Computed values

At the rev-vdW-DF2 level, Ru(OH)(a) → RuO(a) + H(a) on the (110) face of CsCl-prototype RuSi terminated by both Ru and Si (remark: this method missed its lab check) shows an activation barrier from the adsorbed reactant of 1.41 eV. At the optB88-vdW//rev-vdW-DF2 level, the reaction Rh(C2H4)2(Cp)* → Rh(cyclo[CCHCHCHCH])(C2H4)2* + H* on Rh(111) precovered with 5.1 O per nm² (1.57 nm² cell) (remark: the same calculation in rev-vdW-DF2 missed its lab check on clean surfaces' barriers) shows an activation barrier from the adsorbed reactant of 0.52 eV and an energy of the transition state less that on the clean surface, both relative to the gas of -0.19 eV. At the optB88-vdW//rev-vdW-DF2 level, the surface reaction SiH4_ads → SiH3_ads + H_ads on single-crystal W(110) (remark: the same calculation in rev-vdW-DF2 missed its lab check; it probably has a faster way to split) shows an activation barrier from the adsorbed reactant of 0.02 eV and an energy of the transition state relative to the gas-phase reactant of -2.44 eV. According to RPBE//rev-vdW-DF2, the reaction Ti(N(CH3)2)4* → Ti(CH3NCH2)(N(CH3)2)3* + H* on Al-terminated γ-TiAl(110) (remark: DFT didn't follow the whole path; the reactant is unbound in this method, so this means little) has an activation barrier from the adsorbed reactant of 1.49 eV. At the optB88-vdW//rev-vdW-DF2 level, the reaction Ru(cyclo[C(CH2)CHCHCHCH])* → Ru* + cyclo[C(CH2)CHCHCHCH]* on Ru(0001) (remark: the same calculation in rev-vdW-DF2 missed its lab check; DFT didn't follow the whole path) shows an activation barrier from the adsorbed reactant of 0.46 eV. According to RPBE//rev-vdW-DF2, the reaction Ir(EtCp)(CO)* → Ir(EtCp)* + CO* on Ir(111) has an activation barrier from the adsorbed reactant of 0.05 eV. At the RPBE//rev-vdW-DF2 level, the surface reaction Al(N(CH3)3)(ads) → Al(ads) + N(CH3)3(ads) on Al3Ti(110) with Al termination shows an activation barrier from the adsorbed reactant of 0.36 eV. At the RPBE//rev-vdW-DF2 level, the reaction Mo(CO)2(NO)* → Mo(CO)(NO)* + CO* on Mo(321) (remark: the saddle has no imaginary mode on a rigid slab) shows an activation barrier from the adsorbed reactant of 0.53 eV. At the r2SCAN+rVV10//rev-vdW-DF2 level, cleavage of bromine from surface-bound SiBr3N(CH3)2, with SiBr2N(CH3)2 and Br both staying adsorbed, on tetragonal WSi2(112) terminated by silicon (remark: the same calculation in rev-vdW-DF2 missed its lab check) shows an activation barrier from the adsorbed reactant of 0.64 eV and an energy of the transition state relative to the gas-phase reactant of -0.49 eV. According to r2SCAN+rVV10//rev-vdW-DF2, CH3C(O)NCH* dissociation into CH3C(O)N* and CH* on Ni(111) (remark: the same calculation in rev-vdW-DF2 missed its lab check) has an activation barrier from the adsorbed reactant of 1.03 eV. According to r2SCAN+rVV10//rev-vdW-DF2, the reaction CH2CCCHCHCH* → CH2CCCHCHC* + H* on Al/Ir-terminated IrAl(110) (remark: the same calculation in rev-vdW-DF2 missed its lab check) has an activation barrier from the adsorbed reactant of 1.01 eV. At the optB88-vdW//rev-vdW-DF2 level, N2* -> 2 N* on Si-terminated NiSi2(111) (remark: the same calculation in rev-vdW-DF2 missed its lab check; the surface itself rearranges; a much lower path may exist) shows an activation barrier from the adsorbed reactant of 2.58 eV and an energy of the transition state relative to the gas-phase reactant of 2.45 eV. According to optB88-vdW//rev-vdW-DF2, *CHOH → *HCO + *H on the Al/Co-terminated CoAl(110) facet (remark: the same calculation in rev-vdW-DF2 missed its lab check) has an activation barrier from the adsorbed reactant of 0.61 eV. According to r2SCAN+rVV10//rev-vdW-DF2, the reaction NbCp(CO)4* → Nb(cyclo[CCHCHCHCH])(CO)4* + H* on Si-terminated NbSi2(10-12) (remark: the same calculation in rev-vdW-DF2 missed its lab check; the surface itself rearranges; the barrier may be far too high, as the path may not begin at the reactant's lowest pose; only an estimate, as no saddle converged) has an activation barrier from the adsorbed reactant of 0.93 eV and an energy of the transition state relative to the gas-phase reactant of -0.81 eV. At the rev-vdW-DF2 level, the reaction CH2OH* → CH2* + OH* on Ni/Si-terminated NiSi(111) (remark: this method missed its lab check) shows an activation barrier from the adsorbed reactant of 0.61 eV. At the r2SCAN+rVV10//rev-vdW-DF2 level, dissociation of adsorbed CH3CH into CH3C* and H* on Si-terminated CoSi2(111) (remark: the same calculation in rev-vdW-DF2 missed its lab check) shows an activation barrier from the adsorbed reactant of 1.37 eV. At the optB88-vdW//rev-vdW-DF2 level, the reaction CH3CH2CH2* → CH3CHCH2* + H* on Si-terminated TaSi2(10-12) (remark: the same calculation in rev-vdW-DF2 missed its lab check) shows an activation barrier from the adsorbed reactant of 1.14 eV. According to r2SCAN+rVV10//rev-vdW-DF2, the dissociation of adsorbed SiBr2I2 into adsorbed SiBrI2 and adsorbed Br on the Si-terminated (021) surface of C49-TiSi2 (indexed with a < c < b) (remark: the same calculation in rev-vdW-DF2 missed its lab check; the path may rise further; only an estimate, as no saddle converged) has an activation barrier from the adsorbed reactant of 0.06 eV and an energy of the transition state relative to the gas-phase reactant of -0.50 eV. At the rev-vdW-DF2 level, Ni(CH3N(CH3)CH2CHN(CH3)CH3)Cl2* → NiCl2* + CH3N(CH3)CH2CHN(CH3)CH3* on the Al/Ni-terminated NiAl(110) surface (remark: this method missed its lab check; the barrier may be far too high, as the path may not begin at the reactant's lowest pose) shows an activation barrier from the adsorbed reactant of 1.19 eV. According to optB88-vdW//rev-vdW-DF2, dissociation of adsorbed CH3F into CH3* and F* on Si-terminated Mo3Si(110) (remark: the same calculation in rev-vdW-DF2 missed its lab check; a structure isn't fully relaxed) has an activation barrier from the adsorbed reactant of 0.83 eV and an energy of the transition state relative to the gas-phase reactant of 0.48 eV. According to r2SCAN+rVV10//rev-vdW-DF2, the reaction CNH2* → NH2* + C* on Si-terminated tetragonal MoSi2(112) (remark: the same calculation in rev-vdW-DF2 missed its lab check) has an activation barrier from the adsorbed reactant of 1.18 eV. According to r2SCAN+rVV10//rev-vdW-DF2, the surface reaction CoH(PF3)2_ads → Co(PF3)2_ads + H_ads on single-crystal Co(0001) (remark: the same calculation in rev-vdW-DF2 missed its lab check) has an activation barrier from the adsorbed reactant of 0.34 eV. At the optB88-vdW//rev-vdW-DF2 level, *CH3N(CH2)CH3 → *CH3N(CH2)CH2 + *H on the Al/Rh-terminated RhAl(110) facet (remark: the same calculation in rev-vdW-DF2 missed its lab check) shows an activation barrier from the adsorbed reactant of 0.87 eV. According to rev-vdW-DF2, CH3C(CH2)NC(CH3)NCCH2_ad → CH2C(CH2)NC(CH3)NCCH2_ad + H_ad on δ-Ni2Si (100) (Ni-terminated, axes b < a < c) (remark: this method missed its lab check) has an activation barrier from the adsorbed reactant of 0.72 eV and an energy of the transition state relative to the gas-phase reactant of -2.85 eV.